PBEsol on r2SCAN+rVV10 geometries predicts that an MFM capacitor at 0 V (ferroelectric: Pca21 Hf0.5Zr0.5O2 (111), both electrodes: Ir (111)) (6 cation planes thick, ordered alloy, fcc Ir strained to fit the film, abrupt single-domain model, polarization counted from cubic fluorite, with 1/2 N added for each outermost cation at its top interface, polarized away from the top interface) (remark: the same calculation in HSE06 missed its lab check) has an electron barrier (interface that the polarization points away from) of 2.47 eV, an electron barrier (interface that the polarization points toward) of 2.01 eV, a hole barrier (interface that the polarization points away from) of 1.54 eV and a hole barrier (interface that the polarization points toward) of 2.00 eV.

r2SCAN+rVV10 gives the etch step (*O)2Si(OH)2 + H2O(g) + H2O(g) → (*O)Si(OH)3 + *OH + H2O(g) (H2O breaking the Si-O back bond, with a second H2O as the proton's relay; once the site has reacted with 1 H2O) on (10-10) face of α-quartz SiO2 carrying 7.6 vicinal silanol groups per nm² (1.31 nm² cell) a lower bound on the transition state's imaginary frequency of 364 cm-1.

r2SCAN+rVV10 gives the reaction Sn* + 4 F* + 2 iPrOH(g) → Sn vacancy + SnF2(OiPr)2(g) + 2 HF(g) at a top Sn atom (originally bonded to 5 O and 1 F) on surface-fluorinated rutile-type SnO2(110) with an areal F density of 9.3 nm⁻² (1.29 nm² cell) (remark: this method missed its lab check on which materials etch; sensitive to the slab's thickness) an overall reaction energy per atom removed of 6.28 eV.

r2SCAN molecular dynamics gives the recoil ejection of Hf from the surface of (-111) facet of monoclinic HfO2, bare before replacement of O by 2 Br at 3.1 nm⁻² (kick along the outward normal to the Hf atom, which has 5 Hf-O and 2 Hf-Br bonds to the surface and lies 2.43 Å below the highest atom, 1.31 nm² cell at 0 K, one trajectory after a recoil of 18.24 eV, the departing fragment being the kicked atoms with any ligands that hung on them, less any that have broken away) (remark: may be off, as the trajectory didn't conserve energy well) a kinetic energy of the departing fragment along the normal (at 172.72 fs) of 0.39 eV, a kinetic energy of the departing fragment along the normal (at 271.72 fs) of 0.72 eV, a kinetic energy of the departing fragment along the normal (at 316.24 fs) of 1.39 eV and a kinetic energy of the departing fragment along the normal (at 365.6 fs) of 0.82 eV.

ωB97M-V//ωB97X-D3(BJ) gives the gas-phase dissociative ionization e⁻ + CoCp(C2Me2) → CoCp⁺ + MeC≡CMe + 2 e⁻ (C2Me2: 2-butyne) (remark: not checked against measurements; a ground state's spin is unsure) a thermochemical threshold energy at 0 K of 8.64 eV.

DFT (r2SCAN) gives a Si vacancy near the interface of SiO2 on 4H-SiC(11-20) (0.7 Å into the 4H-SiC from interface 1, at a site bonded to 3 C + 1 O) (remark: one site in one model; shallow levels aren't counted; the defect moves or rebonds away from this site; includes a wider rearrangement of the stack; its rebonding leaves an atom further out short of a bond) a stable charge with the Fermi level at the VBM of 4H-SiC of 2 e and a stable charge with the Fermi level at the CBM of 4H-SiC of -2 e.

ωB97X-D3(BJ) predicts that the vapor-phase conversion of NbH3F2 and AlH3 into NbH4F and AlH2F by exchange of ligands has a Nb-F distance (reacting bond in the first reactant) of 1.85 Å, a Nb-F Mayer bond order (reacting bond in the first reactant) of 0.96, a Hirshfeld charge on the Nb in the first reactant of 0.81 e, a Al-H distance (reacting bond in the second reactant) of 1.59 Å, a Al-H Mayer bond order (reacting bond in the second reactant) of 0.95 and a Hirshfeld charge on the Al in the second reactant of 0.49 e.

transition-state theory on r2SCAN+rVV10 predicts that a single H adatom on a bare wurtzite ZnO (10-10) slab (remark: this method missed its lab check on barriers; may depend on the cell and k-mesh) has a rate per path of hopping in the easiest direction (25 °C) of 2.8e-05 s⁻¹, a rate per path of hopping in the easiest direction (100 °C) of 0.10 s⁻¹, a rate per path of hopping in the easiest direction (250 °C) of 1100 s⁻¹ and a rate per path of hopping in the easiest direction (400 °C) of 200000 s⁻¹.

r2SCAN+rVV10 gives the etch step (*N)2(*NH)SiF + HF(g) + HF(g) → (*N)(*NH)SiF2 + *NH + HF(g) (HF breaking the Si-N back bond (to *N), with a second HF as the proton's relay) on β-Si3N4(0001) with a mixed termination of 6.0 NH and 6.0 F per nm² (1.50 nm² cell) (remark: not checked against measurements) a co-adsorption energy of both molecules before reaction (negative if bound) of -0.79 eV.

binary-encounter-Bethe (BEB) theory on G0W0 levels//ωB97X-D3(BJ) gives gaseous HCOCl (name: formyl chloride) (remark: this method missed its lab check) a peak total electron-impact ionization cross section of 6.73 Å².

HISS + one-dimensional multiphonon theory with HSE06 coupling gives Al-site Sc in rhombohedral AlLaO3 [R-3c] (net spin 1 μB at charge +1 and 0 μB at charge 0) (remark: from an extrapolated curve; such values missed their lab check badly, and real capture can be far faster) a direct multiphonon capture cross-section at 300 K (hole capture at charge 0) of 1.2e-16 cm².

r2SCAN+rVV10 gives a shorted capacitor of tetragonal (P4mm) PbTiO3 (001) on SrO-ended SrRuO3(001) and under Pt(001) (17 cation planes thick, ending in TiO2, cubic perovskite SrRuO3 and fcc Pt strained to fit the film, abrupt single-domain model, polarized away from the top interface) (remark: not checked against measurements) an out-of-plane strain in the film's middle (relative to the bulk at the same in-plane lattice) of -2.2 % and a mean out-of-plane polar cation-anion offset in the bulk of 0.41 Å.